## galena (PbS) (space group Fm-3m)
r2SCAN results
total magnetic moment per atom: 0.00 μB per atom

## ordered ZrSe₁.₅S₁.₅ (space group Pm)
r2SCAN+D4 results
total magnetic moment per atom: 0.00 μB per atom

## KCdCO₃F (space group P6̄c2)
r2SCAN+rVV10 results
total magnetic moment per atom: 0.00 μB per atom

## Nb₇TiSi₈O₃₂ (space group I4̄2m)
HSE06 results
total magnetic moment per atom: 0.06 μB per atom

## Mo₂VO₆ (space group P4₂/mnm)
r2SCAN+U results
total magnetic moment per atom: 0.56 μB per atom

## Fe₇Li₅O₁₂ (space group C2)
HSE06 results
total magnetic moment per atom: 0.54 μB per atom

## WRbOBr₄ (space group C2)
r2SCAN+rVV10 results
total magnetic moment per atom: 0.00 μB per atom

## Ca3PbV12O32 (space group C2/m)
HSE06 results
remark: the magnetic order is undecided
total magnetic moment per atom: 0.08 μB per atom

## MnFe6Ge (space group Fm-3m)
r2SCAN results
total magnetic moment per atom: 1.29 μB per atom

## Al₄NiYGe₂ (space group R3̄m)
r2SCAN results
total magnetic moment per atom: 0.00 μB per atom

## Ti3Al (space group P63/mmc)
r2SCAN results
total magnetic moment per atom: 0.00 μB per atom

## CaSb₄Te₇ (space group P3̄m1)
r2SCAN results
total magnetic moment per atom: 0.00 μB per atom

## TiCa₄N₄ (space group P1̄)
r2SCAN results
total magnetic moment per atom: 0.00 μB per atom

## CuGeAsSe (space group Pca2₁)
r2SCANh results
total magnetic moment per atom: 0.00 μB per atom

## GaAlP2 (space group P-4m2)
r2SCAN+rVV10 results
total magnetic moment per atom: 0.00 μB per atom

## YF3 (space group Immm)
r2SCAN results
total magnetic moment per atom: 0.00 μB per atom